Computed values

Formula & System & Method & Remark & Result \\
\hline
amorphous SiO2 with 4.1 OH per nm² & etch step (*O)SiF3 + Cl2(g) → *OCl + SiClF3(g) (Cl2 breaking the last Si-O back bond; once the site has reacted with 2 HF), at the Si that starts bonded to F at 1.56, F at 1.57, F at 1.57 and O at 1.60 Å, whose 1.60 Å bond breaks, 1.45 nm² cell & HSE06-D3(BJ)//r2SCAN+rVV10 & one patch of a glass that a learned potential made; one site of one small amorphous model; the surface is metastable, as it has a lower form & theoretical thin-slab energy gap before the reaction step, taking surface states into account 7.53 eV; highest occupied level of the slab relative to the vacuum level before reaction -9.13 eV; slab LUMO energy vs. vacuum before the reaction step -1.60 eV \\
m-hafnia & complex formed by a zirconium-on-hafnium substitution and interstitial copper, charge 0, spin 1/2, about C1 symmetry, nucleus: Cu with 3 O at 1.95 to 2.19 Å, 1 Zr at 2.55 Å and 3 Hf at 2.63 to 2.74 Å, part of the defect, 2.55 Å from the atom with the most spin & DD-PBE0 on HSE06 geometries & this charge is never the stable one & local spin population from Voronoi analysis 0.243 electrons \\